DFT-r2SCAN predicts that Mg2B (R3m) has a states at the Fermi level of 0.30 per eV per atom. DFT-r2SCAN predicts that LaRh2In (P63/mmc) has a states at the Fermi level of 0.60 per eV per atom. DFT-r2SCAN predicts that RhIrAl2 (P4/mmm) has a states at the Fermi level of 0.30 per eV per atom. DFT-r2SCAN predicts that Zr4AgZn5 (P4/mmm) has a states at the Fermi level of 0.37 per eV per atom. DFT-r2SCAN predicts that VNi4Pt3 (I4/mmm) has a states at the Fermi level of 0.78 per eV per atom. DFT-r2SCAN predicts that HfNiPdAl (P63mc) has a states at the Fermi level of 0.59 per eV per atom. DFT-r2SCAN predicts that Fe2MnSn (I4mm) has a states at the Fermi level of 0.53 per eV per atom. DFT-r2SCAN predicts that Pt12CuIn3 (P4/mmm) has a states at the Fermi level of 0.96 per eV per atom. DFT-r2SCAN predicts that La4ON3 (Pm-3m) has a states at the Fermi level of 0.20 per eV per atom. DFT-r2SCAN gives La2YRh4Ge3 (P-4m2) a states at the Fermi level of 0.49 per eV per atom. DFT-r2SCAN gives TaNb3Mo8 (Immm) a states at the Fermi level of 0.43 per eV per atom. r²SCAN+rVV10 gives Ba2PdBi2 (C2/m) a states at the Fermi level of 0.47 per eV per atom. DFT-r2SCAN predicts that Ta4MnSi3 (I4/mcm) has a states at the Fermi level of 0.31 per eV per atom. DFT-r2SCAN gives V6Mn5Co (Immm) a states at the Fermi level of 0.51 per eV per atom. DFT-r2SCAN predicts that NaPdH2 (P4/mmm) has a states at the Fermi level of 0.13 per eV per atom. DFT-r2SCAN gives LaNbRu (P4/nmm) a states at the Fermi level of 1.00 per eV per atom.